Simulation summary

[r2SCAN] arsenic pentaselenide (As2Se5) (Fdd2, #43), (100)-oriented surface: ionization potential = 5.64 eV
[r2SCAN] TaScN2 (P63/mmc, #194), Zn_{i} (remark: with one N atom pushed out of its site): insertion voltage for a single Zn atom = -4.96 V, relaxation volume Ω_rel of an interstitial zinc atom = 22.2 Å³
[RPBE] (211) ZnV3 surface (Pm-3n, #223) (remark: on (211), next to V): dissociation barrier of adsorbed N2 (RPBE) = 0.65 eV, DFT-RPBE energy of side-by-side N2 dissociation products = -4.51 eV
[LDA] trinickel boride (Ni3B) (Pnma, #62), O_{i}: interstitial oxygen binding energy = -0.15 eV, relaxation volume Ω_rel of an interstitial oxygen atom = 7.9 Å³, difference in total cell magnetic moment (with minus without one interstitial O atom) = 0.00 Bohr magnetons
[r2SCAN] (201) Sn3Ba2S8 surface (C2/m, #12): surface energy = 0.33 J/m^2
[r2SCAN] Nb2Mo (I4/mmm): total magnetic moment per atom = 0.00 Bohr magnetons per atom
[r2SCAN] ScPt7 (Fm-3m), (111) surface: surface energy = 1.65 J/m^2
[r2SCANh] ordered Ga0.75Al0.25As0.0625P0.9375 (R3m, #160): total magnetic moment per atom = 0.00 Bohr magnetons per atom